Computed values

Task: estimate the HSE06 result for monoclinic GaAl3As2PSb [Pm, monoclinic] (biaxially strained by +0.5% in the (001) plane).
Answer: V/N 24.0 Å^3/atom

Q: What does HSE06 give for orthorhombic LuGeNO2 [Imma, orthorhombic] (lattice parameters set to LaGeNO2 values)?
A: The ⟨dNN⟩ is 2.046 Å and the average of the 11 shortest interatomic distances from the Lu site is 2.702 Å.